First-principles data

With BLYP, we obtain for Sn at the As position in scheelite-type LaAsO4 (1 in 4) a theoretical widest gap near the Fermi level of 3.810 eV and a theoretical gap between filled and empty levels of 0.000 eV.

With HSEsol, we obtain for the (100) surface of BeCd3S4 (I-42m) (11.2 Å film) an ionization potential of 6.77 eV.

Calculations on a neutral Co interstitial in CoTeBr (C2/m) (36-atom cell) with r2SCAN+rVV10 (remark: doubtful) yield a net spin moment of the cell of 5 μB and a largest spin moment on one atom of 2.038 μB.

Calculations on Lu at the Nb position (6-fold site) in niobium boride (Nb3B2) (P4/mbm, no. 127) (16.7% Lu) with r2SCAN yield a density of states within about 0.4 eV of the Fermi level of 0.469 states/eV per atom.

Calculations on the Ta-Ir-Ni-Zn compound TaIrNiZn (I-4m2, no. 119) with r2SCAN yield a volume of 13.9 Å³/atom.

Calculations on the (100) surface of SrAg2GeSi (I4mm) (8.7 Å film) with PBEsol yield a work function of 3.87 eV.

With r2SCAN+rVV10, we obtain for P substituting for S (site 1 of 4) in Li2CoGeS4 (Pc) (1 in 16) a theoretical widest gap near the Fermi level of 0.628 eV and a theoretical gap between filled and empty levels of 0.628 eV.

With HSE06, we obtain for beta-RbCO2 a theoretical widest gap near the Fermi level of 4.756 eV and a theoretical gap between filled and empty levels of 4.756 eV.

Calculations on Fe at the P position in enargite-type Cu3PS4 (1 in 4) with rMS-RPBEl (remark: doubtful: it includes the strain energy of another functional's geometry) yield a substitution energy of 0.19 eV.

With PBEsol, we obtain for a (101) slab of Mn-Co-Al compound MnCo3Al2 (P4/mmm, no. 123) (5.4 Å film) a magnetic moment of 0.85 μB/atom.

Calculations on Si at the N position (site 2 of 4) in In3N2P (P1, no. 1) (1 in 16) with r2SCAN+SOC yield a theoretical gap between filled and empty levels of 0.000 eV.

With r2SCAN+D3(BJ)-ATM, we obtain for a (100) slab of rubidium lithium fluoride (RbLi2F3) (I4/mmm, no. 139) (5.8 Å film) an ionization potential of 7.10 eV.

Calculations on a (100) slab of La-Rh-In compound La2Rh2In (P4/mbm, no. 127) (7.6 Å film) with r2SCAN+SOC yield a work function of 2.19 eV.

Calculations on a (100) slab of calcium zinc platinum germanide (CaZnPtGe2) (I-4m2, no. 119) (6.2 Å film) with r2SCAN yield a mean distance to the nearest neighbour of 2.586 Å, a distance between the film's outermost nuclei of 4.872 Å and a shortest distance between two atoms of 2.431 Å.

Calculations on strontium calcium palladium antimonide (Sr2CaPd4Sb3) (P-4m2, no. 115) with PBEsol yield a density of states within about 0.4 eV of the Fermi level of 0.448 states/eV per atom.

With SOGGA, we obtain for a (010) slab of W-Rh compound WRh2 (Pnma, no. 62) (4.3 Å film) a work function of 4.99 eV.